Simulation summary

formula; space group; case; method; result
Cs7K2Ag3As2I6; R-3m; -; r²SCAN+rVV10; volume 41.0 Å³/atom
Ti2NbBC2O; P-3m1; (0001) surface; r²SCAN; work function 5.79 eV